[PBEsol] tetragonal WSi2(001) surface (No. 139), film 7.8 angstroms in thickness: surface energy = 2.8 J/m2
[PBE] CuSeS(100) surface (No. 29), film 9.0 angstroms in thickness: mean distance to the nearest neighbour = 2.279 Å, distance between the film's outermost nuclei = 7.401 Å, shortest distance between two atoms = 2.223 Å
[HSE06@PBE] o-HfO2(100) surface (No. 29), film 10.4 angstroms in thickness: computed smallest direct gap = 5.910 eV; vs experiment: bulk HfO2 (phase not stated): smallest direct gap 5.9 eV
[PBE] Ni2GeSi (Pmn21), (100) surface, 6.8 Å film: surface energy = 1.6 J/m2
[r2SCAN] hexagonal Ni3Sn(0001) surface, film 4.2 angstroms in thickness (remark: doubtful: it includes the strain energy of another functional's geometry): surface energy = 1.5 J/m2
[PET-OMat-S (machine-learned potential)] MgAgSb (I-4m2), Se substituting for Sb, under +1.2% of biaxial strain in the (001) plane, 1 in 8 (remark: doubtful): substitution energy = -0.2 eV
[PBEsol] PtNiGeSi (No. 11): density of states within about 0.2 eV of the Fermi level = 0.369 states/eV per atom
[PBEsol] La2YScO6 (No. 38), Sc_i⁰, supercell of 30 atoms: largest shift of a host atom = 0.222 Å
[RPBE] CdAl2 (Immm), (100) surface, 7.2 Å film: work function = 3.7 eV
[MACE-MPA-0 (machine-learned potential)] Hf2ZrSnO8 (No. 1): bulk modulus = 190 GPa
[PBE] PtAsBr (P3m1): computed band gap = 0.0 eV
[AM05] ZrSi5N8 (No. 82), N_i⁰, supercell of 28 atoms: net spin moment of the cell = 1 μB, largest spin moment on one atom = 0.268 μB
[r2SCAN+rVV10] WMo3Te3S2Se3 (No. 6): mean distance from S to its 3 nearest neighbours = 2.421 Å, mean distance from Te to its 3 nearest neighbours = 2.719 Å
[PBE+D3(BJ)] monoclinic InGaO3 (C2/m), (100) surface, 12.7 Å film: electron affinity = 5.0 eV
[PBE+D3(BJ)] 4H-SnS2 (P63mc), sheet, 1 layer: ionization energy = 6.8 eV; vs experiment: SnS2 (P-3m1): ionisation energy 6.44 eV (single crystal, 300 K, slight surface contamination, possible band bending, XPS)
[r2SCAN] TaWC (P3m1), (11-20) surface, 6.1 Å film: work function = 4.0 eV